- B3 Co1 Hf3 Ru2 (Amm2): SevenNet-0 (machine-learned potential) V/N 12.7 Å3/atom